PET-MAD-S 1.6 (machine-learned potential) gives BaMgAg<sub>2</sub>In<sub>2</sub> (No. 164) a bulk modulus B<sub>0</sub> of 46 GPa.